[HSE06 hybrid DFT] Mg2Ge2PAs3 (C2), Sn atom occupying a Ge lattice site, sublattice concentration 1/8: calculated maximum gap around the Fermi energy = 1.736 eV, calculated occupied-unoccupied gap = 1.736 eV
[AM05] La2In2Zn2TeSe5 (Pm): harmonic average of the effective mass of holes over crystal directions = 0.571 m_0
[DFT (PBEsol)] CaCuAs (11-20) (P-6m2), 8.1-Å-thick slab: density of states within about 0.2 eV of the Fermi energy = 0.155 states/eV per atom
[HSE06 hybrid DFT] RbMgIrCl6 (P312), neutral Rb interstitial, 27-atom cell: calculated maximum gap around the Fermi energy = 2.889 eV, calculated occupied-unoccupied gap = 0.000 eV, total magnetic moment per cell = 1 μ_B, max. atomic spin moment ms = 0.244 μ_B
[SOGGA11] In4N2PAs (P3m1), Te substituting for P, 1 in 4 (remark: doubtful: it includes the strain energy of another functional's geometry): substitutional energy = 0.52 eV
[r2SCAN+rVV10] Y3AsS2 (10-10) (P-3m1), 13.6-Å-thick slab: E_vac − EF = 3.44 eV
[HSE06 hybrid DFT] Y2HfZrN4 (P2/m), neutral Hf vacancy, 64-atom cell (remark: doubtful): density of states within about 0.4 eV of the Fermi energy = 0.137 states/eV per atom
[HSE06 hybrid DFT] Sm3YRh4 (Im-3m): calculated VBM–CBM gap = 0.00 eV